When Co/Si-terminated B20 CoSi(100) with a flat, clean surface (cut with its top layer 1.32 Å above the next (Co/Si) layer, primitive surface cell) is calculated with DFT (r2SCAN), the top interlayer relaxation Δd12 (negative = contraction) is -10.6 %. When Al/Nb-terminated A15 Nb3Al(100) with a flat, clean surface (p(1×1) cell) is calculated with DFT (r2SCAN), the top interlayer relaxation Δd12 (negative = contraction) is -17.2 %. We ran DFT (r2SCAN) on hcp Ru(10-11) with a flat, clean surface (cut with its top layer 0.34 Å above the next, primitive surface cell) and found that its top interlayer relaxation Δd12 (negative = contraction) is -16.5 %. We ran DFT (r2SCAN) on C11b MoSi2(110) with a flat, clean surface (p(1×1) cell) and found that its top interlayer relaxation Δd12 (negative = contraction) is -1.9 %. When Mo-terminated A15 Mo3Al(110) with a flat, clean surface (as-cut d12 = 0.87 Å, second layer (Al), 1x1 surface unit cell) is calculated with DFT (r2SCAN), the top interlayer relaxation Δd12 (negative = contraction) is -38.9 %. When P21/m AuAl(010) with a flat, clean surface (160 Å² surface cell, cell with β = 92°) is calculated with DFT (r2SCAN), the top interlayer relaxation Δd12 (negative = contraction) is -12.6 %. We ran DFT (r2SCAN) on the clean, atomically smooth (210) surface of body-centered cubic molybdenum (p(1×1) cell) and found that its top interlayer relaxation Δd12 (negative = contraction) is -20.9 %. When clean, flat face-centered cubic Rh(331) surface (p(1×1) cell) is calculated with DFT (r2SCAN), the top interlayer relaxation Δd12 (negative = contraction) is -9.3 %. We ran DFT (r2SCAN) on Al-terminated CsCl-type IrAl(111) with a flat, clean surface (primitive surface cell) and found that its top interlayer relaxation Δd12 (negative = contraction) is 1.0 %. When Si-terminated IrSi(100) surface, MnP structure type, atomically flat and clean (as-cut d12 = 0.76 Å, second layer (Si), 1x1 surface unit cell) is calculated with DFT (r2SCAN), the top interlayer relaxation Δd12 (negative = contraction) is 18.9 %. We ran DFT (r2SCAN) on step-free, uncovered ScAl(110) surface (CsCl prototype) (p(1×1) cell) (remark: the bare face reconstructs in a wider cell) and found that its top interlayer relaxation Δd12 (negative = contraction) is 0.4 %. We ran DFT (r2SCAN) on fcc Al(111) with a flat, clean surface (primitive surface cell) and found that its top interlayer relaxation Δd12 (negative = contraction) is 0.9 %. When Al-terminated L12 Al3Sc(211) with a flat, clean surface (p(1×1) cell) is calculated with DFT (r2SCAN), the top interlayer relaxation Δd12 (negative = contraction) is -15.7 %. When Al-terminated CsCl-type NiAl(111) with a flat, clean surface (128 Å² surface cell) is calculated with DFT (r2SCAN), the top interlayer relaxation Δd12 (negative = contraction) is 1.9 %. We ran DFT (r2SCAN) on Si-terminated NiSi(100) surface, MnP structure type, atomically flat and clean (as-cut d12 = 0.73 Å, second layer (Si), 1x1 surface unit cell) and found that its top interlayer relaxation Δd12 (negative = contraction) is -45.5 %. We ran DFT (r2SCAN) on clean, flat face-centered cubic Ir(110) surface (p(1×1) cell) and found that its top interlayer relaxation Δd12 (negative = contraction) is -13.3 %. When L12 Al3Lu(111) with a flat, clean surface (surface cell area 120 Å²) is calculated with DFT (r2SCAN), the top interlayer relaxation Δd12 (negative = contraction) is 2.1 %. When Si-terminated C54 TiSi2(011) with a flat, clean surface (cut with its top layer 1.04 Å above the next (Si) layer, primitive surface cell, with a the shortest axis and c the longest) is calculated with DFT (r2SCAN), the top interlayer relaxation Δd12 (negative = contraction) is -17.0 %. We ran DFT (r2SCAN) on L12 Al3Li(111) with a flat, clean surface (surface cell area 111 Å²) and found that its top interlayer relaxation Δd12 (negative = contraction) is 1.3 %. When Al-terminated Ru2Al3(001) surface, Os2Al3 structure type, atomically flat and clean (as-cut d12 = 1.51 Å, second layer (Ru), 1x1 surface unit cell) is calculated with DFT (r2SCAN), the top interlayer relaxation Δd12 (negative = contraction) is -15.6 %. We ran DFT (r2SCAN) on Si-terminated fluorite NiSi2(100) with a flat, clean surface (primitive surface cell) and found that its top interlayer relaxation Δd12 (negative = contraction) is 11.2 %. When Al-terminated fluorite PtAl2(111) with a flat, clean surface (cut with its top layer 0.85 Å above the next (Pt) layer, primitive surface cell) is calculated with DFT (r2SCAN), the top interlayer relaxation Δd12 (negative = contraction) is -29.5 %. We ran DFT (r2SCAN) on Si-terminated RhSi(001) surface, MnP structure type, atomically flat and clean (as-cut d12 = 0.73 Å, second layer (Si), 1x1 surface unit cell) and found that its top interlayer relaxation Δd12 (negative = contraction) is -3.3 %. When step-free, uncovered RuSi(110) surface (CsCl prototype) (p(1×1) cell) is calculated with DFT (r2SCAN), the top interlayer relaxation Δd12 (negative = contraction) is -0.7 %.